First-principles data

Within HSE06 ΔSCF on r2SCAN+rVV10 geometries, a B atom (bonded to 3 Cl, and to Ge of the surface) of intact adsorbed BCl3 on bare Ge(100) in the p(2×2) buckled-dimer reconstruction (coverage 0.78 per nm²) (remark: its lab check passed, but had no case like this; partly dissociated, with a bond stretched by over 18%; at best metastable, as a reacted form is lower; less sure, as electrons probably drifted into a level that the hole pulls down) is found to have a binding energy Eb of the boron 1s level with respect to the vacuum level of the surface without adsorbates (calibrated to one measured line) of 196.12 eV.